Computed values

Formula  System  Theory  Average Hf–N bond length [Å]  Shortest intermolecular hydrogen–hydrogen contact distance [Å]  Shortest C···H contact between neighbouring molecules [Å]  Shortest intermolecular carbon–carbon contact distance [Å]
solid Hf(C7H13N2)2(NEt2)2 (C7H13N2 has SMILES CN=C(C)C=C(C)[N-]C)  hypothetical P21/c molecular crystal with 4 formula units in the primitive cell, packing taken from the Zr analog  rev-vdW-DF2  2.200  2.13  2.70  3.47